Simulation summary

the reaction Rh(acac)(cod)* → Rh(CH3C(O)CHC(CH2)O)(cod)* + H* on Rh(111) precovered with 5.1 O per nm², 1.57 nm² cell, acac: acetylacetonate, cod: 1,5-cyclooctadiene / optB88-vdW//rev-vdW-DF2 (remark: the same calculation in rev-vdW-DF2 missed its lab check on clean surfaces' barriers) / reaction barrier measured from the adsorbed reactant 0.64 eV / change in apparent activation energy relative to the clean surface, both measured from the gas phase 0.83 eV
RhSi [Pnma], dissolved Cu, rich limits set by the pure elements or spontaneous vacancies, ignoring other compounds / optB86b-vdW on r2SCAN geometries (remark: not checked against measurements) / equilibrium interstitial diffusion activation energy Q in the Rh-rich limit, measured from its lowest-energy site 2.10 eV / equilibrium interstitial diffusion activation energy Q in the Si-rich limit, measured from its lowest-energy site 2.94 eV